Task: estimate the HSE06 hybrid DFT result for the manganese nitride Mn₆N (P-31m) (remark: without LO-TO splitting).
Answer: top zone-centre optical mode 661 cm^-1

Task: estimate the optB88-vdW result for the hafnium titanium telluride HfTiTe₄ (P2/m) (remark: without LO-TO splitting).
Answer: top zone-centre optical mode 227 cm^-1